{"compound": "wurtzite gallium nitride", "space_group": "P6_3mc, #186", "system": "substitutional Cr impurity at the Ga site, charge +1, spin 1, about C3v symmetry, nucleus: Ga with 4 N at 1.94 to 1.99 Å, 3.2 Å from the atom with the most spin, mean of 3 alike", "method": "HSE06 hybrid DFT", "quadrupole coupling eQVzz/h of ⁶⁹Ga [MHz]": 13.9, "field-gradient asymmetry η": 0.29, "net spin on the atom (in its Voronoi cell) [electrons]": 0.006, "net s spin on the atom (in its PAW sphere) [electrons]": 0.002, "net p spin on the atom (in its PAW sphere) [electrons]": 0.004}
{"compound": "the gas-phase ion-pair formation e⁻ + CH2FBr → CH2Br⁺ + F⁻ + e⁻", "method": "r2SCAN-D4//ωB97X-D3(BJ)", "remark": "not checked against measurements", "thermochemical threshold energy at 0 K [eV]": 10.04}